First-principles data

1. amorphous SiO2 film surface with an areal OH density of 4.1/nm², tricarbonyl(cycloheptatriene)molybdenum adsorbed on a full inhibitor layer of butylphosphonic acid (bound by BuPO3H2 + OH* → PC4H10O3* + H2O; 3.4 per nm²), less one molecule per cell,, 1.45 nm² cell: ωB97M-V//r2SCAN+rVV10 (remark: not checked against measurements; one patch of a glass that a learned potential made; the slab has a lower form) energy of molecular adsorption, with negative values meaning bound -0.78 eV